pristine (100) surface of TiN, reaction Ru(EtCp)2 → C14H17Ru* + H* (by C-H scission, on the surface's metal atoms; Ru(EtCp)2 = bis(ethylcyclopentadienyl)ruthenium) at a full inhibitor layer of diethyl disulfide (bound by Et2S2 → 2 C2H5S*; 2.8 per nm²), less one molecule per cell,, surface cell area 1.78 nm², p = 10 Pa; transition-state theory on r²SCAN+rVV10 (remark: not checked against measurements; assumes that the H is carried off; other bonds change too; with estimated vibrations); log10 of the net rate per site in s⁻¹, ignoring competing reactions (150 °C) -15.5; log10 of the net rate per site in s⁻¹, ignoring competing reactions (250 °C) -12.7; log10 of the net rate per site in s⁻¹, ignoring competing reactions (350 °C) -10.8
amorphous SiO2 with 4.1 OH per nm², reaction O-H* + RuCpEt(CO)2 → O-RuEt(CO)2* + CpH (RuCpEt(CO)2 = dicarbonyl(cyclopentadienyl)(ethyl)ruthenium) at a full inhibitor layer of acetic acid (bound by AcOH + OH* → C2H3O2* + H2O; 3.4 per nm²), 1.45 nm² cell, gas at 10 Pa; transition-state theory on r²SCAN+rVV10 (remark: not checked against measurements; one patch of a glass that a learned potential made; the slab has a lower form; with estimated vibrations); log10 of the net rate per site in s⁻¹, ignoring competing reactions (150 °C) -21.5; log10 of the net rate per site in s⁻¹, ignoring competing reactions (250 °C) -17.8; log10 of the net rate per site in s⁻¹, ignoring competing reactions (350 °C) -15.2
OH-terminated monoclinic HfO2(-111) (2.3 terminal and 2.3 bridging OH nm⁻²), reaction BuSH → SBu* + H* (by S-H scission; BuSH = butanethiol), 1.31 nm² of surface per supercell; ωB97M-V//r²SCAN+rVV10 (remark: r2SCAN+rVV10 missed its lab check on barriers); activation barrier (from the adsorbed state) 0.19 eV; transition-state energy (relative to the separated reactants) -1.08 eV
bare Ru(0001) surface, reaction [C4H9S]* + SiH(NMe2)3 → NMe2* + [C4H9S]SiH(NMe2)2 (SiH(NMe2)3 = tris(dimethylamino)silane) at a full inhibitor layer of butanethiol (bound by BuSH → C4H9S* + ½ H2; 5.7 per nm²), less one molecule per cell,, surface cell area 1.57 nm², p = 10 Pa; transition-state theory on r²SCAN+rVV10 (remark: not checked against measurements; from a constrained structure, not a true saddle; with estimated vibrations); log10 of the prefactor of the reaction from the adsorbed state in s⁻¹ (250 °C) 10.4; log10 of the rate constant of the reaction from the adsorbed state in s⁻¹ (250 °C) -32.5
bare W(110) surface, reaction WF6 → WF5* + F* at a full inhibitor layer of butanethiol (bound by BuSH → C4H9S* + ½ H2; 6.1 per nm²), surface cell area 1.48 nm², p = 10 Pa; transition-state theory on rev-vdW-DF2//r²SCAN+rVV10 (remark: not checked against measurements; from a constrained structure, not a true saddle; its electronic state is in doubt; the inhibitors move aside, over an unknown barrier; the top may be a constrained point on the way into the layer; with estimated vibrations); log10 of the reaction probability per collision (400 °C) -23.8
bare Cu(111) surface, reaction [C6H6N]* + Ta(NMe2)5 → NMe2* + [C6H6N]Ta(NMe2)4 (Ta(NMe2)5 = pentakis(dimethylamido)tantalum) at a full inhibitor layer of aniline (bound by aniline → C6H6N* + ½ H2; 5.4 per nm²), less one molecule per cell,, surface cell area 1.48 nm², p = 10 Pa; transition-state theory on r²SCAN+rVV10 (remark: not checked against measurements; a surface atom is drawn up, over an unknown barrier; an inhibitor lifts off the surface, over an unknown barrier; from a constrained structure, not a true saddle; the products lie above the transition state; with estimated vibrations); Arrhenius activation energy of the reaction from the adsorbed state (250 °C) 1.97 eV; log10 of the prefactor of the reaction from the adsorbed state in s⁻¹ (250 °C) 14.1; log10 of the rate constant of the reaction from the adsorbed state in s⁻¹ (250 °C) -4.9; log10 of the reaction probability per collision (250 °C) -21.7